{"formula": "Al2O3 on In0.5Ga0.5As(001) (cation-term.)", "case": "added F atom (bonded to 1 Ga at 1.79 Å; 0.5 Å into the amorphous Al2O3 from the interface) at a Ga dangling bond (backed by two As and one O) with added F (charge 0; 0.1 Å into the In0.5Ga0.5As from the interface) in a stack", "xc": "PBEsol ΔSCF on HSE06 geometries", "remark": "atoms' shifts narrowly missed their lab check; one small model of the interface; the alloy is an ordered stand-in", "fluorine 1s core-electron binding energy (ref. In0.5Ga0.5As VBM, single-line experimental calibration) [eV]": 683.59}
{"formula": "hydroxylated (001) face of anatase-phase TiO2 bearing 4.7 terminal OH groups per square nanometer", "case": "surface Ti atom (bonded to 5 O, and to S of the adsorbate; 1.6 Å below the adsorbate-free surface's top heavy atom) beside intact adsorbed MeSH, adsorbate coverage of 0.78 per nm²", "xc": "r2SCAN ΔSCF on r2SCAN+rVV10 geometries", "remark": "its lab check passed, but had no case like this; the real surface's full reconstruction is left out; its calibration, in a metal, may not carry over; less sure for a transition metal in a compound", "Ti 2p3/2 BE (vs. E_vac of the adsorbate-free surface, one-point calibration to experiment) [eV]": 463.30}
{"formula": "titanium aluminum nitride Ti2AlN", "sg": "P63/mmc", "case": "cleavage fracture on (10-10) planes, MAX-phase structure, a corrugated cut whose sides interlock by 0.86 Å, with Al outermost on both sides", "xc": "r2SCAN+rVV10 on r2SCAN geometries", "remark": "not checked against measurements; this cut was chosen for its relaxed work, and a flat one may break fewer bonds", "rigid W_sep (both faces together, unrelaxed) [J m-2]": 4.54, "critical stress σ_c for rigid cleavage, estimated at the r²SCAN peak-stress opening [GPa]": 31.4}
{"formula": "H-saturated Si(100)-(2×1) dimer surface, one H per dimer atom", "case": "reaction Si-H* + Sb(OEt)3 → Si-Sb(OEt)2* + EtOH (ligand exchange on a hydrogen-ended surface), 1.18 nm² surface cell", "xc": "ωB97M-V//r2SCAN+rVV10", "remark": "not checked against measurements", "E_a from the adsorbed state [eV]": 1.11, "ΔE‡ measured from the infinitely separated reactants [eV]": 0.39, "reverse reaction barrier relative to the adsorbed product state [eV]": 0.19}
{"formula": "indium gallium oxide (amorphous, 1 In per 2 Ga)", "case": "Ga atom (bonded to 4 O; 3.02 Å from the defect) at interstitial H (charge +1; as a hydroxyl; nearest metals Ga at 2.3 Å, Ga at 2.4 Å, In at 2.8 Å, Ga at 3.0 Å and Ga at 3.0 Å)", "xc": "HSE06 on r2SCAN geometries", "remark": "such values missed their lab check; a learned potential made the glass", "⁷¹Ga quadrupole coupling constant (C_Q) [MHz]": -11.2}
{"formula": "indium on the hafnium site near the interface of a-HfO2 on a-InGaZn4O7", "case": "interface 2, depth 1.1 Å into a-HfO2, 6 oxygen neighbors", "xc": "HISS", "remark": "one site in one model; involves a charge at which the stack's own anions bond to each other; not converged with the cell's size; the same calculation in HSE06 missed its lab check", "defect level (+1/-1) above E_V of a-InGaZn4O7 [eV]": 1.82}
{"formula": "chd* → cyclo[CH2CHCHCHCHCH]* + H* on Mo(110) with 1.7 C6H6 nm⁻² preadsorbed", "case": "1.75 nm² cell, chd: 1,3-cyclohexadiene", "xc": "harmonic transition-state theory on RPBE//rev-vdW-DF2", "remark": "may be too fast, as any rise to the separated fragments isn't counted", "base-10 logarithm of the forward reaction rate constant in s⁻¹ at 200 °C": 10.6, "base-10 logarithm of the forward reaction rate constant in s⁻¹ at 300 °C": 11.0, "base-10 logarithm of the forward reaction rate constant in s⁻¹ at 400 °C": 11.3}
{"formula": "baddeleyite (zirconia)", "case": "vanadium incorporated on the Zr sublattice, ground-state structure at each charge state q", "xc": "DD-r2SCAN", "remark": "not checked against measurements", "V_rel (q = +1, E_F = VBM) [Å3]": -3.4, "ΔV_rel (q = +1, E_F = E_C) [Å3]": -3.0, "dΔE_f/dε for (001) in-plane biaxial strain (positive in tension), q = +1, ε_F = 0 at the VBM [meV/%]": 221, "formation energy change per unit tensile strain under [100] uniaxial stress, q = +1, E_F at the valence band maximum [meV/%]": 65}
{"formula": "amorphous 3:1:1 indium-gallium-zinc oxide", "case": "O atom (of those within 4 Å) whose 1s level changes most at an O vacancy holding one H (charge -1; with two electrons trapped on metals)", "xc": "HSE06 on r2SCAN geometries", "remark": "such values missed their lab check; a learned potential made the glass; most sites may ionize in a larger cell; some sites aren't minima in HSE06; some sites include a lasting rearrangement of the glass; most sites are probably less stable than at charge +1", "mean magnitude of the nuclear quadrupole coupling constant C_Q of ¹⁷O over the 4 sites bonded to 3 In [MHz]": 4.63, "3-site mean of the magnitude of C_Q = eQV_zz/h for O-17 bound to 3 In and 1 Ga [MHz]": 2.42, "5-site mean of the magnitude of C_Q = eQV_zz/h for O-17 bound to 3 In and 1 Zn [MHz]": 2.77, "mean magnitude of the nuclear quadrupole coupling constant C_Q of ¹⁷O over the 3 sites bonded to 4 In [MHz]": 2.53}
{"formula": "TiC (titanium carbide)", "sg": "Fm-3m", "case": "Cd diffusion via vacancies, Ti-site substitutional–vacancy pair, vacancy also on the Ti site", "xc": "RPBE on r2SCAN geometries", "remark": "not checked against measurements; a lower path may be missing; activation energies built on it missed their lab check", "migration barrier in all three dimensions [eV]": 4.55, "highest transition-state energy among the impurity hops, referenced to the ground-state impurity–vacancy complex [eV]": 4.46}
{"formula": "the gas-phase ligand exchange Rh(EtCp)(cod) + AlCl3 → Rh(cod)Cl + Al(EtCp)Cl2", "case": "cod: 1,5-cyclooctadiene", "xc": "r2SCAN-D4//ωB97X-D3(BJ)", "remark": "not checked against measurements", "enthalpy change at 298 K from the separated reactants to the singlet activated complex of step 1 of 2 [kJ/mol]": -14.4}
{"formula": "bare Ru(0001)", "case": "band of the antisymmetric Si-C stretch of CH3 bonded to Ru and Si (one mode per cell) at the reacting site before the step SiMe3* → SiMe2* + Me* (earlier: SiMe3(NMe2) dissociates at its bond to NMe2), 1.0 nm² cell", "xc": "PBEsol", "mean internuclear distance r of the bonds taking part in the stretch [Å]": 1.933}
{"formula": "adsorbed O on CO-precovered (5.7 nm⁻²) Ni-terminated δ-Ni2Si(100) (cell axes ordered b < a < c)", "case": "surface cell area 1.05 nm²", "xc": "r2SCAN+rVV10//rev-vdW-DF2", "remark": "the same calculation in rev-vdW-DF2 missed its lab check on clean surfaces", "formation energy referenced to gas-phase H2O and H2 [eV]": -0.32, "ΔE_ads relative to the clean surface (positive = weaker adsorption) [eV]": 0.03}
{"formula": "BAs (boron arsenide)", "sg": "F-43m", "case": "under equibiaxial tensile strain in the (100) plane, relaxed along the normal", "xc": "r2SCAN", "mean in-plane Cauchy stress at a biaxial strain of 0.8% [GPa]": 2.51, "mean in-plane Cauchy stress at a biaxial strain of 2% [GPa]": 5.98, "mean in-plane Cauchy stress at a biaxial strain of 4% [GPa]": 11.1, "mean in-plane Cauchy stress at a biaxial strain of 6% [GPa]": 15.4, "mean in-plane Cauchy stress at a biaxial strain of 8% [GPa]": 19.0, "mean in-plane Cauchy stress at a biaxial strain of 10% [GPa]": 21.9}
{"formula": "GaN (gallium nitride)", "case": "Ca_Ga–Si_Ga pair, ground-state structure at each charge state q", "xc": "HSE06", "remark": "not checked against measurements", "algebraically smallest eigenvalue of P_ij, the elastic dipole tensor, in the 0 charge state (positive if the crystal expands) [eV]": 2.8, "intermediate eigenvalue of the elastic dipole tensor in charge state 0 (positive for lattice expansion) [eV]": 6.4, "largest principal value of the elastic dipole tensor in charge state 0 (positive for lattice expansion) [eV]": 10.3}
{"formula": "HfO2", "sg": "Pca21", "case": "N on O's site next to N on O's site, charge +3, at a 3-fold site of O and a 4-fold site of O, C1 symmetry, local vibrational mode: the only one, mainly a stretch of N-N", "xc": "r2SCAN", "remark": "its lab check passed, but had no case like this", "¹⁴N → ¹⁵N isotope shift of the harmonic frequency with both defect N atoms substituted [cm⁻¹]": -65.0}
{"formula": "SiC (silicon carbide)", "sg": "P63mc", "case": "Mg_Si at the C-core 90° Shockley partial in the basal plane, 4H polytype, Burgers vector 1/3⟨1-100⟩, line along ⟨11-20⟩, glide plane (0001), core structure: glide set, with the single-period reconstruction, one defect per 12.3 Å of line", "xc": "HSE06 on r2SCAN geometries", "remark": "not checked against measurements", "equilibrium charge state q at the dislocation core for E_F = E_VBM + E_g/2 [e]": -1, "stable q (bulk site, E_F − E_V = E_g/2) [e]": -2, "(0/-1) transition level above the bulk valence band maximum for the defect at the dislocation core [eV]": 1.37, "(-1/-2) transition level above the bulk valence band maximum for the defect at the dislocation core [eV]": 1.61, "ε(+1/0) − E_VBM in the bulk [eV]": 0.32, "ε(0/-1) − E_VBM in the bulk [eV]": 0.68}
{"formula": "gallium zinc oxide (amorphous, 5 Ga per 1 Zn)", "case": "Ga atom (bonded to 4 O; 3.24 Å from the defect) at interstitial H (charge -1; as a hydroxyl; nearest metals Ga at 2.3 Å, Ga at 2.6 Å, Ga at 2.7 Å, Zn at 3.0 Å and Ga at 3.2 Å)", "xc": "r2SCAN", "remark": "not checked against measurements; a learned potential made the glass; metals trap two of the electrons; includes a lasting rearrangement of the glass; without the cell's charged background, about 0.2 eV higher per unit of positive charge; with the core hole its sign may differ", "initial-state contribution to the Ga 1s binding energy shift from the average over Ga atoms in the defect-free film [eV]": 0.51, "initial-state chemical shift of the Ga 1s XPS binding energy from the same atom's defect-free value [eV]": -0.01}
{"formula": "indium gallium oxide (amorphous, 1 In per 5 Ga)", "case": "Ga atom (bonded to 4 O; to 5 O without the defect; 2.13 Å from the defect) at an O vacancy (charge +2; the missing O was bonded to 3 Ga; nearest metals Ga at 2.1 Å, Ga at 2.3 Å, Ga at 2.7 Å, Ga at 2.7 Å and Ga at 3.8 Å)", "xc": "r2SCAN", "remark": "not checked against measurements; a learned potential made the glass; without the cell's charged background, about 0.2 eV higher per unit of positive charge; with the core hole its sign may differ", "initial-state contribution to the Ga 1s binding energy shift from the average over Ga atoms in the defect-free film [eV]": 0.04, "initial-state chemical shift of the Ga 1s XPS binding energy from the same atom's defect-free value [eV]": 0.55}
{"formula": "water-induced Sn–N bond breaking at an oxidized tin nitride surface under aqueous conditions (cluster model: Sn(OH)3-NHSn(OH)3)", "case": "hydrolysis in pure water, 3 additional explicit water molecules", "xc": "ωB97M-V/SMD//B3LYP-D4", "remark": "this method missed its lab check; includes the metal's uptake of water; the metal may hold too few waters; forms with a further bridge, which can be much lower, were left out", "Gibbs free energy of the reactant complex relative to the separated reactants at 25 °C [kJ/mol]": -107.5, "ΔG of the product complex vs. separated reactants (25 °C) [kJ/mol]": -110.9}
{"formula": "interstitial H2 in an amorphous In–Ga–Zn oxide with atomic ratio In:Ga:Zn = 1:1:2", "case": "average over sites adjacent to voids", "xc": "DD-PBE0 + transition-state theory with r2SCAN prefactors", "remark": "a learned potential made the glass; not checked against measurements", "common logarithm of the H2 jump rate over the lowest barrier, per second, 100 °C, charge state 0": -0.1}
{"formula": "ZnO (zinc oxide)", "case": "Pb_Zn defect, charge +1, spin 1/2, about C3v symmetry, nucleus: Zn with 4 O at 1.94 to 2.00 Å, 3.34 Å from the atom with the most spin, mean of 6 alike", "xc": "r2SCAN on HSE06 geometries", "C_Q(⁶⁷Zn) [MHz]": 9.23, "atomic spin population (Voronoi partitioning) [electrons]": 0.002}
{"formula": "P-4m2 phase of InAlP2 with silicon substituted for 6.25% of its aluminum atoms (6.8×10²⁰ dopants per cm³)", "case": "atomically ordered alloy, neutral dopants on a regular lattice, r2SCAN cell of the dopant-free crystal, SOC off", "xc": "HSE06 on r2SCAN geometries", "remark": "not checked against measurements", "E_C at 0.21 of ΓZ minus E_CBM (undoped host) [eV]": 0.135, "variation with doping of E_c − E_CBM for the valley at 0.21 of the way from Γ to Z [eV]": -0.044, "height of the R conduction valley above the conduction band minimum, undoped host [eV]": 0.323, "Δ energy of the R conduction valley above the CBM, doped vs. undoped [eV]": 0.002}
{"formula": "Mo(CH2CHCHCH2)2 + H2O → MoH(CH2CHCHCH2)2(OH) (gas phase, oxidative addition)", "xc": "ωB97X-D3(BJ)", "activation entropy ΔS‡ at 298 K and 1 bar for the singlet pathway from isolated reactants [J/(mol K)]": -169.9, "zero-point vibrational energy contribution to the enthalpy of activation from separated reactants along the singlet path [kJ/mol]": 3.7}
{"formula": "RhAl", "sg": "Pm-3m", "case": "Ir migration by the vacancy mechanism, starting from Ir on Al's site and a vacancy of Al, whose lowest pair has Ir moved to Rh's site, rich limits set by the pure elements or spontaneous vacancies, ignoring other compounds", "xc": "r2SCAN", "remark": "this method missed its lab check; an upper bound; diffusion in real samples may be far faster", "activation energy for diffusion including vacancy formation in the rhodium-rich limit [eV]": 2.07, "activation energy for diffusion including vacancy formation in the aluminum-rich limit [eV]": 3.86}
{"formula": "V_O with 2 added H near the m-HfO2(001)/a-SiO2 interface", "case": "5.9 Å from interface 1 in m-HfO2", "xc": "r2SCAN", "remark": "one site in one model; its depth differs with its charge; not checked against measurements", "passivation reaction energy (negative if exothermic) exchanging atoms with H2 molecules (Fermi level at mid-gap of monoclinic HfO2) [eV]": -1.51}
{"formula": "O interstitial near the amorphous HfO2/amorphous In3GaZn2O8 interface", "case": "layer: amorphous HfO2, distance from interface 1: 5.1 Å, bonded atoms: 2 Hf + 1 O (charge 0), 3 Hf (charge -2)", "xc": "r2SCAN", "remark": "one site in one model; the same calculation in HSE06 missed its lab check", "defect level (0/-2) above E_V of a-In3GaZn2O8 [eV]": 0.23}
{"formula": "monoclinic gallium oxide", "case": "Ca_Ga–Va_Ga pair, on Ga bonded to 4 O at 1.84 Å on average and Ga bonded to 4 O at 1.84 Å on average, magnetization 3 μB per cell at charge +3 and 4 μB per cell at charge +2", "xc": "HISS", "remark": "it has rearranged away from the named sites; the same atoms are lower as another defect; the spin is unsure; one charge is never the lowest (negative U); such values missed their lab check", "Franck–Condon relaxation energy in charge state +3 after a vertical transition from charge state +2 [eV]": 1.89}
{"formula": "PtAl2 (platinum dialuminide)", "sg": "Fm-3m", "case": "N_i defect, most stable configuration, N chemical potential from NH3 (reactant) and H2 (product)", "xc": "RPBE on rescaled r2SCAN geometries", "remark": "not checked against measurements; the lowest interstitial has a host atom off its site, which may take a high barrier to reach; in the undisturbed crystal it would dissolve less, bind to vacancies much more strongly and perhaps move faster", "energy of solution ΔE_sol (ZPE not included) [eV]": 1.72, "energy of solution corrected for zero-point vibrations using r2SCAN frequencies [eV]": 1.30}
{"formula": "Pd substituted for one N atom 4.3 Å below the TiN(100) surface", "xc": "rev-vdW-DF2", "remark": "this method missed its lab check on pure metals", "ΔE_sub for Pd replacing N, bulk Pd and gas-phase NH3 − 3/2 H2 references [eV]": 6.26}
{"formula": "reaction Hf(CH3)(NH3)Cp2* → Hf(CH3)(NH2)Cp2* + H* on Hf/N-terminated HfN(100)", "xc": "optB88-vdW//rev-vdW-DF2", "remark": "the same calculation in rev-vdW-DF2 missed its lab check", "forward activation barrier from the adsorbed reactant [eV]": 0.50}
{"formula": "reaction NbBr5* + Si* → NbBr4* + SiBr* on Si-terminated NbSi2(10-12) precovered with 13.7 Si per nm²", "case": "surface cell area 1.53 nm²", "xc": "r2SCAN+rVV10//rev-vdW-DF2", "remark": "the same calculation in rev-vdW-DF2 missed its lab check on clean surfaces' barriers; the surface itself rearranges; the layer has a lower arrangement that the search missed", "E_TS − E_IS, with the reactants adsorbed separately as the initial state [eV]": 1.05}